Computed values

Crystal; Case; Functional; Remark; Post-relaxation distance from the extra O to its nearest Zr [Å]; Distance from the added O to the nearest O (after relaxation) [Å]; Post-relaxation distance from the extra O to its nearest Hf [Å]
a shorted capacitor of polar (Pca21) Hf0.5Zr0.5O2 (001) between W(110) electrodes; 8 cation planes thick, ordered alloy, bcc W strained to fit the film, abrupt single-domain model, polarization counted from cubic fluorite, polarized from bottom to top, with one added O atom between cation planes 3 and 4 from the bottom, one per 79 Å², neutral cell; r²SCAN+rVV10; not checked against measurements; 2.14; 1.46; 2.09